Simulation summary

r2SCAN gives Fr3CuAg2Bi2 (P-1, #2) (ordered, space group P-1, 67% unlike pairs) (remark: doubtful: it includes the strain energy of another functional's geometry) a relative energy vs. the C2/m ordering with 67% heteroatomic pairs of -0.082 meV atom⁻¹.
PBEsol gives HfSnPt2S8 (C2/m, #12) a relative energy vs. the C2/m ordering with 67% heteroatomic pairs of 0.099 meV atom⁻¹.
HSE06 gives RbAg2AuS2 (C2/c, #15) a relative energy vs. the C2/m ordering with 67% heteroatomic pairs of 0.437 meV atom⁻¹.
PET-OMAD-S (machine-learned potential) gives HfSbTe4 (P-3m1, #164) (ordered, space group C2/m, 0% unlike pairs) (remark: doubtful: it includes the strain energy of another functional's geometry) a relative energy vs. the C2/m ordering with 67% heteroatomic pairs of 9.850 meV atom⁻¹.